DFT results

WC predicts that the (100) surface of TiW4 (C2/m) (6.5 Å film) (remark: doubtful: it includes the strain energy of another functional's geometry) has a surface energy of 3.7 J/m².
EAM (force field) gives Ag1 Au4 (10$\bar{1}$1) (R$\bar{3}$m) (10.1 Å thick film) a surface energy of 1.1 J/m².
MS2 predicts that a (100)-oriented surface of YTaO$_{4}$ (yttrium tantalate) (I$\bar{4}$m2) (8.0 Å thick film) (remark: doubtful: it includes the strain energy of another functional's geometry) has a surface energy of 0.7 J/m².
DFT-LDA predicts that Mg2 Zn1 (001) (C2/c) (12.4 Å thick film) (remark: doubtful: it includes the strain energy of another functional's geometry) has a surface energy of 0.7 J/m².
DFT (PBEsol) predicts that rock-salt yttrium antimonide (110) (13.0 Å thick film) has a surface energy of 1.2 J/m².
DFT-LDA gives Bi1 Cu1 O1 Se1 (100) (P4/nmm) (3.9 Å thick film) (remark: doubtful: it includes the strain energy of another functional's geometry) a surface energy of 0.5 J/m².
DFT-LDA predicts that Au1 Pt1 (11$\bar{2}$0) (P$\bar{6}$m2) (6.9 Å thick film) has a surface energy of 2.2 J/m².
PET-OMat-S (machine-learned potential) predicts that Mo1 Si4 W1 (010) (Pmmn) (15.7 Å thick film) has a surface energy of 2.2 J/m².